cubic SrCl$_2$(110)/rhombohedral BaSiF$_6$(10-10) interface by r2SCAN+rVV10 with HSE06 band edges -> valence band discontinuity ΔE$_v$ (positive if higher in SrCl$_2$) 3.97 eV, conduction band discontinuity ΔE$_c$ (positive if higher in SrCl$_2$) 0.299 eV
cubic RbH(100)/cubic BaSnO$_3$(100) interface by r2SCAN+rVV10 with HSE06 band edges -> valence band discontinuity ΔE$_v$ (positive if higher in RbH) 0.128 eV, conduction band discontinuity ΔE$_c$ (positive if higher in RbH) 1.44 eV
I41/amd TiO2(101) on F-43m ZnS(110) by r2SCAN+rVV10 with HSE06 band edges -> valence band discontinuity ΔE$_v$ (positive if higher in TiO$_2$) -2.12 eV, conduction band discontinuity ΔE$_c$ (positive if higher in TiO$_2$) -1.93 eV
P42/m PdS(001) on I-42m Cu2CdGeTe4(001) by r2SCAN+rVV10 with HSE06 band edges -> valence band discontinuity ΔE$_v$ (positive if higher in PdS) -0.621 eV, conduction band discontinuity ΔE$_c$ (positive if higher in PdS) -0.265 eV
P42/mnm Bi2MgO6(100) on Pbca HfO2(001) by r2SCAN+rVV10 with HSE06 band edges -> valence band discontinuity ΔE$_v$ (positive if higher in Bi$_2$MgO$_6$) -0.0268 eV, conduction band discontinuity ΔE$_c$ (positive if higher in Bi$_2$MgO$_6$) -4.97 eV
hexagonal BeO(0001)A/rhombohedral MnTiO$_3$(0001) interface, fit 2 by r2SCAN+rVV10 with HSE06 band edges -> valence band discontinuity ΔE$_v$ (positive if higher in BeO) -0.519 eV, conduction band discontinuity ΔE$_c$ (positive if higher in BeO) 5.72 eV
hexagonal BN(0001)/α-CaF$_2$(111) interface by r2SCAN+rVV10 with HSE06 band edges -> valence band discontinuity ΔE$_v$ (positive if higher in BN) 2.73 eV, conduction band discontinuity ΔE$_c$ (positive if higher in BN) -1.24 eV
cubic CaS(100)/cubic Si(110) interface, fit 2 by r2SCAN+rVV10 with HSE06 band edges -> valence band discontinuity ΔE$_v$ (positive if higher in CaS) -2.19 eV, conduction band discontinuity ΔE$_c$ (positive if higher in CaS) 0.0876 eV